DFT results

1. HfZr3Pt4Al2Bi2 (C2): r2SCAN electron effective mass 0.71 m_e
2. ordered GeS0.375Se0.625 (#1), neutral germanium-site vacancy (site 6 of 6), pure-element reservoirs, 32-atom supercell: LDA (remark: doubtful: it includes the strain energy of another functional's geometry) E_f 1.7 eV
3. (11-20)-oriented strontium monotelluride surface (#194), 11.5 Å slab: sX-LDA E_vac − E_VBM 5.0 eV
4. GeSi10Sn3 (#8), neutral antisite germanium on the silicon sublattice (site 2 of 10), calculated in a cell of 42 atoms: PBEsol density of electronic states g(E) within roughly 0.4 eV on either side of the Fermi level 0.138 states/eV per atom
5. N5NbTi2Zr2 (#166), niobium-site tin, substituted fraction x = 1/4: r2SCAN density of electronic states g(E) within roughly 0.4 eV on either side of the Fermi level 0.396 states/eV per atom
6. (010)-oriented ordered Mg0.2Cd0.4Hg0.4Te surface (#44), 4.6 Å slab: HSE06 conduction band minimum below the vacuum level 3.4 eV
7. GaInTe3 (#14): rMS-RPBEl (remark: doubtful: it includes the strain energy of another functional's geometry) ΔEf -0.3 eV/atom
8. BaSF (C2/m), (100) surface, 8.8 Å film: PBEsol surface energy 0.7 J/m2